Calculated properties

orthorhombic BaNiIn₄ (space group Pmma); r2SCAN; real part ε1 of the complex permittivity for 633 nm light: -6.3; imaginary part of the dielectric function at 633 nm: 25
triclinic MnZrV₂O₆ (space group P1); r2SCAN+U; elastic stiffness C24: -5.0 GPa; elastic stiffness C25: 2.7 GPa; elastic stiffness C26: -2.9 GPa; elastic stiffness C34: -6.3 GPa; elastic stiffness C35: 0.6 GPa; elastic stiffness C36: -1.5 GPa
monoclinic C₂₂H₁₃F (space group P2₁); r2SCAN+rVV10 shifted to the HSE06 gap; long-wavelength refractive index: 2.03; ion-clamped dielectric constant: 4.11; RI at 589 nm: 2.18; birefringence Δn at long wavelengths: 0.402; double refraction for 589 nm light: 0.488; Abbe coefficient: 7.9
monoclinic LaAgZn₁₁ (space group C2/m); r2SCAN; reflectance dip wavelength: 720 nm; R_min at the reflectivity dip: 68 %
tetragonal Ba₂RhO₃F (space group P4/nmm); HSE06; calculated E_gap: 1.55 eV
triclinic GeBrCl (space group P1̄); HSE06; calculated direct gap Eg^dir: 3.59 eV; calculated band gap including spin-orbit coupling: 3.31 eV
La3AsN (space group C2/m); r2SCAN+rVV10; intraband plasma frequency: 1.53 eV; root-mean-square Fermi velocity: 2.34 ×10⁵ m/s; figure of merit ρ0λ: 53.7 ×10⁻¹⁶ Ω m²; minimum plasma frequency: 1.15 eV; ωp,max: 1.70 eV; product of bulk resistivity and mean free path (ρ0λ) along the optimal axis: 43.5 ×10⁻¹⁶ Ω m²
Ho4RhCd (space group F-43m); r2SCAN; Ho 5d orbital occupancy per atom: 2.1; EF-referenced center of mass of the occupied Ho 5d partial DOS: -1.57 eV; Rh 4d orbital occupancy per atom: 8.4; EF-referenced center of mass of the occupied Rh 4d partial DOS: -2.82 eV; Cd 4d orbital occupancy per atom: 9.9; EF-referenced center of mass of the occupied Cd 4d partial DOS: -8.85 eV
triclinic ZrTiBr₆ (space group P1̄); HSE06; calculated E_gap: 1.54 eV
K4PaPu3O12 (space group Im-3m); r2SCAN+U; potassium electric field gradient (Vzz): 0.32 ×10²¹ V/m²; asymmetry parameter of the electric field gradient at K: 0.00; size of the K NMR quadrupolar coupling CQ: 0.461 MHz; frequency of the uppermost K NQR line: 0.230 MHz; protactinium electric field gradient (Vzz): 0.00 ×10²¹ V/m²
monoclinic Ge₃As₂P (space group C2/m); r2SCAN+rVV10; energy above the hull (EAH): 1 meV atom⁻¹; cohesive energy per atom: 3.68 eV/atom; crystal density: 4.83 g/cm3
tetragonal Ca₅Zn₄In (space group P4/mmm); r2SCAN; average QTAIM charge of Ca: 1.29 e; average QTAIM charge of Zn: -1.29 e; average QTAIM charge of In: -1.30 e
monoclinic potassium dioxodithiomolybdate (K₂MoO₂S₂) (space group C2/c); r2SCAN + spin-orbit coupling; valence-band spin splitting: 0.00 meV; spin-splitting coefficient αVB: 0.00 eV Å; magnitude of the conduction-band spin splitting: 0.00 meV; spin-splitting parameter α of the conduction band: 0.00 eV Å
orthorhombic FeCo₂ (space group Cmcm); r2SCAN; elastic stiffness C44: 148 GPa; elastic stiffness C55: 158 GPa; elastic stiffness C66: 64.4 GPa
Ra2LaRuO6 (space group Fm-3m); r2SCAN; size of the Ru NMR quadrupolar coupling CQ: 0.317 MHz; frequency of the uppermost Ru NQR line: 0.095 MHz; oxygen electric field gradient (Vzz): 4.70 ×10²¹ V/m²; asymmetry parameter of the electric field gradient at O: 0.03; size of the O NMR quadrupolar coupling CQ: 2.91 MHz; frequency of the uppermost O NQR line: 0.872 MHz
monoclinic BaPt₂Ge₂ (space group C2/c); r2SCAN; DOS at the Fermi level (SOC included): 0.32 per eV per atom